Crystal, Symmetry, Functional, Result
Nb6PtTi2, C2/m, r²SCAN, ⟨q_Bader⟩(Ti) 1.01 e; ⟨q_Bader⟩(Nb) 0.01 e; ⟨q_Bader⟩(Pt) -2.06 e
Ag2Sc2TiS6, P-31m, r²SCAN, ⟨q_Bader⟩(Ag) 0.52 e; ⟨q_Bader⟩(Sc) 1.84 e; ⟨q_Bader⟩(Ti) 1.88 e; ⟨q_Bader⟩(S) -1.10 e
Al5Ir2Sr, Immm, r²SCAN, ⟨q_Bader⟩(Sr) 1.38 e; ⟨q_Bader⟩(Ir) -4.56 e; ⟨q_Bader⟩(Al) 1.55 e
GaMg4Ni, I4/mcm, r²SCAN, ⟨q_Bader⟩(Mg) 1.33 e; ⟨q_Bader⟩(Ni) -3.09 e; ⟨q_Bader⟩(Ga) -2.22 e